single-silanol-terminated (101) surface of α-cristobalite SiO$_2$ with a hydroxyl density of 4.9 nm⁻², etch step (*CH2)Si(CH3)3 + HF(g) → *CH3 + SiF(CH3)3(g) (HF breaking the last Si-C back bond), A$_{cell}$ = 1.63 nm² by r2SCAN+rVV10 -> E$_{HOMO}$ − E$_{vac}$ of the slab (after the step, any gaseous product desorbed) -7.98 eV, lowest unoccupied energy level of the slab relative to vacuum after the reaction step and removal of any gaseous product -1.40 eV, post-reaction outward dipole of the simulation cell minus that of the pre-reaction surface (any gas-phase product excluded) 0.00 e Å